Computed values

At the r²SCAN level, the (0001) surface of In2Se (P63/mmc) (22.5 Å film) shows a surface formation energy of 0.20 J/m2.